Ge(100)-2×1 with both atoms of every dimer capped by a single H, reaction Ge-H* + BCl3 → Ge-Cl* + BHCl2 (ligand's swap with surface hydrogen), 1.28 nm² cell by transition-state theory on HSE06-D3(BJ)//r²SCAN+rVV10 (remark: not checked against measurements) → log10 of the number of barrier crossings per second per free site from the gas at 1 Torr, 100 °C 0.0, log10 of the number of barrier crossings per second per free site from the gas at 1 Torr, 200 °C 0.4, log10 of the number of barrier crossings per second per free site from the gas at 1 Torr, 300 °C 0.6, log10 of the number of barrier crossings per second per free site from the gas at 1 Torr, 400 °C 0.8, log10 k (s⁻¹) for barrier crossing from the adsorbed state, 100 °C 6.3, log10 k (s⁻¹) for barrier crossing from the adsorbed state, 200 °C 7.7
elementary step Al(CH₃CH(CH₂)CH₃)2I(ads) → Al(CH₃CH(CH₂)CH₃)2(ads) + I(ads) on η2-CuAl(001) with Al/Cu termination, axes ordered b < c < a by optB88-vdW//rev-vdW-DF2 (remark: the same calculation in rev-vdW-DF2 missed its lab check) → forward activation barrier from the adsorbed reactant 0.13 eV, transition-state energy referenced to the vapor-phase reactant -1.96 eV